Computed values

At the rev-vdW-DF2 level, the band of the O-H stretch of OH bonded to Si (one mode per cell) at the reacting site after the step O-H* + MoCl5 → O-MoCl4* + HCl on α-cristobalite SiO2(101) surface with 4.9 single silanol groups per nm² (cell covering 1.6 square nanometres) (remark: not checked against measurements; the product may have lower forms) shows an IIR per cell (E ⊥ surface) of 7.3 km/mol.
At the rev-vdW-DF2 level, the band of the O-H stretch of hydrogen-bonded OH bonded to two Zn (one mode per cell) at the reacting site before the step O-AlCl2* + H2O → O-AlCl(OH)* + HCl (earlier: AlCl3 monomer binds at O-H and loses Cl as HCl) on amorphous InGaZnO4 surface with 6.9 OH groups per nm² (cell covering 1.2 square nanometres) (remark: not checked against measurements; one small patch, and a learned potential made the glass) shows an IIR per cell (E ⊥ surface) of 21 km/mol.
At the rev-vdW-DF2 level, the band of the bend of CH bonded to two C and two Ru (mixed with the bend of CH bonded to two C and Ru; skeletal bend at CH bonded to two C and two Ru; the lower in wavenumber of 2 such; one mode per cell) at the reacting site before the step C5H5* → C5H4* + H* (earlier: Cp is adsorbed alone) on clean Ru(0001) surface (cell covering 1.0 square nanometres) (remark: not checked against measurements) shows an IIR per cell (E ⊥ surface) of 7.6 km/mol.
At the rev-vdW-DF2 level, the band of the antisymmetric Si-Cl stretch of Cl bonded to Si (one mode per cell) at the reacting site after the step SiHCl3(g) → SiHCl2* + Cl* (at the two atoms of one dimer (bare Si and bare Si)) on otherwise Cl-passivated Si(001)-(2×1) surface (cell covering 2.4 square nanometres) (remark: not checked against measurements; the product may have lower forms) shows an IIR per cell (E ⊥ surface) of 0.0 km/mol.
According to rev-vdW-DF2, the band of the in-plane vibration of H bonded to three Ir (the lower in wavenumber of 2 such; one mode per cell) at the reacting site before the step F* + H* → HF (earlier: HF dissociates at a bond to H) on bare Ir(111) (1.0 nm² cell) (remark: not checked against measurements) has an IIR per cell (E ⊥ surface) of 0.0 km/mol.
At the rev-vdW-DF2 level, the band of the bend of CH bonded to two C and Ru (the 4th highest in wavenumber of 4 such; 5 modes per cell) at the reacting site after the step N-H* + RuCp2 → N-Ru(C5H5)* + CpH on β-Si3N4(0001) with 6.0 NH2 and 6.0 NH per nm² (1.5 nm² cell) (remark: not checked against measurements; the product may have lower forms) shows an IIR per cell (E ⊥ surface) of 32 km/mol.
According to r²SCAN+rVV10, the band of the symmetric C-H stretch of CH3 bonded to Al (one mode per cell) at the reacting site after the step AlHMe2 → AlMe2* + H* on bare Mo(110) (1.1 nm² cell) (remark: not checked against measurements; the product may have lower forms) has an IIR per cell (E ⊥ surface) of 6.4 km/mol.
At the rev-vdW-DF2 level, the band of the N-H stretch of NH bonded to three Al (one mode per cell) at the reacting site after the step N-H* + N-Hf(NH2)3* → (N)2Hf(NH2)2* + NH3 (earlier: HfCl4 binds at N-H and loses Cl as HCl, then NH3 replaces the grafted group's Cl with NH2, releasing HCl (three times)) on (10-10) surface of AlN with one NH2 group bonded to each outermost aluminum and one hydrogen atom to each outermost nitrogen (cell covering 0.9 square nanometres) (remark: not checked against measurements; the product may have lower forms) shows an IIR per cell (E ⊥ surface) of 9.5 km/mol.